We ran r2SCAN+rVV10 on the band of the Si-N stretch of NH2 bonded to Si (4 modes per cell) at the reacting site before the step N-H* + HfCl4 → N-HfCl3* + HCl on Si(100)-(2×1), with one NH2 and one H on each dimer, and every NH2 on the same side of the row (1.2 nm² cell) and found that its ν̃_harm of the band's lowest-wavenumber component is 795 cm-1 and its ω_harm (highest mode of the band) is 817 cm-1.

When a 2-atom Ta cluster on Pt(111) (lowest form found, unreacted with the surface) is calculated with PBEsol (remark: the same calculation in r2SCAN+rVV10 missed its lab check), the binding energy per atom relative to isolated adatoms (positive = bound) is -0.42 eV, the energy required to detach a single atom from the cluster onto the bare surface as an isolated adatom is -0.85 eV, the energy per atom relative to the bulk metal is 0.64 eV and the Eb/n relative to isolated gas-phase atoms (positive = bound) is 8.29 eV.

We ran one-shot HSE06 on r2SCAN+rVV10 orbitals and geometries on a free-standing (-111) film of 6 cation layers cut from monoclinic (P21/c) HfO2 (with 2 H2O taken up on each face, doped with 2 Y for Hf and 1 O vacancy per 44 Å² cell, dopants in the outermost cation layer) (remark: not checked against measurements; includes a lasting rearrangement of the host; sensitive to the arrangement of H; the k-mesh can miss a band edge) and found that its E_vac − E_VBM at the surface closest to the dopants is 6.85 eV, its ionization potential on the side away from the dopants is 7.27 eV, its EEA at the dopant-side face is 1.18 eV, its surface electron affinity on the side of the slab furthest from the dopant atoms is 1.60 eV and its computed band gap (counting any surface states) is 5.67 eV.

We ran ωB97M-V/SMD//B3LYP-D4 on the Si-N cleavage reaction in the SiN_x wet etch by aqueous HF (model cluster SiF3-NHSiH3) (2 additional explicit H₂O, etchant at 1 mol L⁻¹, associative reaction path) (remark: this method missed its lab check) and found that its electronic complexation energy (reactant complex minus separated reactants) is -22.7 kJ/mol, its ΔE_elec of TS1 (Si–F formation, H transfer) vs. separated reactants is -24.1 kJ/mol, its electronic energy of the first intermediate (adduct) relative to the separated reactants is -53.7 kJ/mol, its ΔE_elec of the H-transfer transition state TS2 vs. separated reactants is -49.0 kJ/mol, its electronic energy of the second intermediate (adduct) relative to the isolated reactants is -84.3 kJ/mol and its third-transition-state electronic energy ΔE measured from the isolated reactants (Si–O bond making) is -78.9 kJ/mol.

We ran optB86b-vdW on BP atop Se-W-S (bottom to top) WSSe, AbA Ba stacking (stacking sequence read from the bottom up, capital letters denote anions, lattice-matched by strain) (remark: not checked against measurements) and found that its valence band maximum with respect to the top-surface vacuum level is -5.325 eV and its conduction band minimum relative to the top vacuum level is -4.347 eV.

We ran PBEsol on the band of the bend of NH bonded to two Si (the higher in wavenumber of 2 such; one mode per cell) at the reacting site before the step N-MoF5* + NH3 → N-MoF4(NH2)* + HF (earlier: MoF6 binds at N-H and loses F as HF; one surface proton had also moved) on β-Si3N4(0001) with 6.0 NH2 and 6.0 NH per nm² (1.5 nm² cell) (remark: not checked against measurements) and found that its infrared intensity I⊥ (per cell, field perpendicular to the surface plane) is 5.8 km/mol.

We ran LAK on r2SCAN geometries on a Ga atom (bonded to 4 O; 2.99 Å from the defect) at an O vacancy holding one H (charge +1; as H on metal; the missing O was bonded to 2 Ga and 1 Zn; nearest metals Zn at 1.7 Å, Ga at 1.8 Å, Ga at 3.1 Å, Ga at 3.3 Å and Ga at 3.3 Å) in amorphous Ga-Zn mixed oxide with a molar Ga-to-Zn ratio of 2:1 (remark: such values missed their lab check; a learned potential made the glass) and found that its ⁷¹Ga quadrupole coupling constant (C_Q) is -17.0 MHz.

When the etch step Cl2(g) → Cl (on a further Ge) + Cl (on a further Ge), with the surface's Ge-Ge and Ge-Ge parted, and Ge-H formed (the first reaction of Cl2 near the Ge-Ge back bond of (*Ge)2GeCl2; once the site has reacted with 1 HCl) on H/Ge(111) at a coverage of one H on every top-layer Ge atom (A_cell = 1.25 nm²) is calculated with transition-state theory on HSE06-D3(BJ)//r2SCAN+rVV10 (remark: r2SCAN+rVV10 missed its lab check on barriers; a lower path may exist; another bond may react more easily; its electronic state is in doubt), the base-10 logarithm of the reaction rate in s⁻¹ per unoccupied site, starting from the gaseous reactant at 1 Torr and 25 °C is -8.2, the base-10 logarithm of the reaction rate in s⁻¹ per unoccupied site, starting from the gaseous reactant at 1 Torr and 250 °C is -3.3, the base-10 logarithm of the reaction rate in s⁻¹ per unoccupied site, starting from the gaseous reactant at 1 Torr and 600 °C is -0.5, the base-10 logarithm of the first-order rate constant in s⁻¹ for reaction of the adsorbed reactant at 25 °C is -2.7, the base-10 logarithm of the first-order rate constant in s⁻¹ for reaction of the adsorbed reactant at 250 °C is 3.9 and the base-10 logarithm of the first-order rate constant in s⁻¹ for reaction of the adsorbed reactant at 600 °C is 7.5.

When the reaction CH3N(CH2)CHCH* → CH3N(CH)CHCH* + H* on Co/Si-terminated CoSi2(110) is calculated with optB88-vdW//rev-vdW-DF2 (remark: the same calculation in rev-vdW-DF2 missed its lab check), the forward barrier Ea,fwd, referenced to the adsorbed reactant is 0.59 eV.

We ran PBEsol on chromium at the coincidence-lattice interface of copper (111) with the nitrogen-terminated (111) face of TiN (A = 0.66 nm² per solute, coincidence lattice of 4:3 surface meshes, azimuthal rotation 30°, TiN strained by -2.4% and -2.4%) (remark: the same calculation in r2SCAN missed its lab check; an idealized interface, with no sites tried inside the TiN; the two sides sheared, so it depends on the coverage) and found that its free-surface minus interface segregation energy per solute atom (Rice-Wang, negative = embrittling), with the solute on the Cu fracture surface is 1.51 eV.

When substitutional Ca on the C site (CaC) in 3C-SiC [No. 216] (defect charge +2, Ca in a relaxed off-site position, scattering by free carriers excluded, 1e20 defects per cm³) is calculated with r2SCAN + T-matrix and Boltzmann transport (remark: this method missed its lab check on dopants that give free carriers; the defect's scattering is probably a little low; may not be converged in the phonon mesh), the phonon thermal conductivity at 300 K with defect-induced force-constant changes but no mass difference is 205 W/m·K.

We ran r2SCAN+rVV10 on EtSH adsorbed on bare Re(0001) (coverage 0.95 per nm², intact) (remark: at best metastable, as a reacted form is lower in r2SCAN+rVV10) and found that its Q_Bader(adsorbate), net is -0.11 e and its ΔΦ is -1.10 eV.